compound  space group  case  method  remark  surface energy [J/m²]  expt.
zinc blende ZnSe(110) surface  F-43m  8.0 Å thick layer  PBE  -  0.39  surface energy = 0.6 J/m² ((110) face, fracture energy, fracture experiments)
LaYO3  P21/m  (010) surface, 3.8 Å film  PET-OMAD-S (machine-learned potential)  -  0.94  -
Ta₃Ge₄Si₂(001) surface  C2  20.0 Å thick layer  PET-OMat-S (machine-learned potential)  -  1.75  -
ZrTaC₂(11-20) surface  R-3m  4.8 Å thick layer  PET-OMAD-S (machine-learned potential)  -  3.71  -
RhCo2  Immm  (010) surface, 7.2 Å film  LDA  doubtful: it includes the strain energy of another functional's geometry  2.95  -
TaW₅(100) surface  P2/m  10.9 Å thick layer  optB88-vdW  doubtful: it includes the strain energy of another functional's geometry  3.91  -
YAl₃N₄(100) surface  C2/m  4.9 Å thick layer  PBE  -  2.17  -
AgZr2  I4/mmm  (001) surface, 18.2 Å film  PET-MAD-S 1.6 (machine-learned potential)  -  2.54  -
GaAl₂Sb₂As(100) surface  Imm2  6.4 Å thick layer  PET-MAD-S 1.6 (machine-learned potential)  -  0.66  -
In₃AlN₄(11-20) surface  P3m1  8.6 Å thick layer  CHGNet 0.3.0 (machine-learned potential)  -  0.68  -
delta1-molybdenum mononitride(11-20) surface  -  4.3 Å thick layer  PBEsol  -  2.37  -
GaBP₂(11-20) surface  P3m1  7.0 Å thick layer  PBEsol  -  0.62  -
4H-Au  P63/mmc  (0001) surface, 12.0 Å film  EAM (force field)  -  0.78  Au (fcc, Fm-3m): mean surface energy = 1.4 J/m²
SnPb2S3  Immm  (010) surface, 8.8 Å film  PBEsol  -  0.29  -
PdNiGeSi(010) surface  Pmn2₁  17.2 Å thick layer  r2SCAN  -  1.45  -
TiSiC2  P3m1  (11-20) surface, 8.1 Å film  PET-OMAD-S (machine-learned potential)  -  1.97  -
LaAu(110) surface  Pm-3m  10.5 Å thick layer  RPBE  doubtful: it includes the strain energy of another functional's geometry  0.52  -
CoPdGe₂(100) surface  Pmn2₁  6.8 Å thick layer  PBEsol  -  1.64  -
wurtzite CdTe  P63mc  (10-10) surface, 16.2 Å film  AM05  doubtful: it includes the strain energy of another functional's geometry  0.20  -
HfNb2VC4  R3m  (11-20) surface, 6.3 Å film  r2SCAN  -  3.22  -
zinc blende gallium antimonide(110) surface  -  8.6 Å thick layer  PET-OMat-S (machine-learned potential)  -  0.44  -
Sc5InN6  C2/m  (100) surface, 4.8 Å film  r2SCAN  -  3.30  -
GeSi₂N₄(010) surface  P2₁/m  7.4 Å thick layer  PBE+D3(BJ)  doubtful: it includes the strain energy of another functional's geometry  2.78  -
VMoN₂(10-10) surface  P-3m1  9.7 Å thick layer  r2SCAN  doubtful: it includes the strain energy of another functional's geometry  2.24  -
NaCl-type rubidium hydride(110) surface  -  12.6 Å thick layer  PBEsol  -  0.27  -
chalcopyrite copper gallium selenide(110) surface  -  3.9 Å thick layer  PBEsol  -  0.37  -
PdNiGe₂(010) surface  Pmc2₁  12.0 Å thick layer  optB88-vdW  doubtful: it includes the strain energy of another functional's geometry  1.56  -
ScVGe₂(100) surface  Pmn2₁  3.7 Å thick layer  TPSS  doubtful: it includes the strain energy of another functional's geometry  1.38  -
B1 hafnium monocarbide(001) surface  -  20.9 Å thick layer  r2SCAN  doubtful: it includes the strain energy of another functional's geometry  1.87  HfC (phase not stated): mean surface energy = 1.825 J/m² (1773 K, multiphase equilibrium)
BaMnGe(100) surface  P4/nmm  3.9 Å thick layer  SevenNet-l3i5 (machine-learned potential)  -  0.59  -
CoNi₂Si₆(100) surface  I4/mmm  5.7 Å thick layer  PBEsol  doubtful: it includes the strain energy of another functional's geometry  1.87  -
Ca₃Cu₂O₄Cl₂(101) surface  I4/mmm  7.6 Å thick layer  PBE  -  0.75  -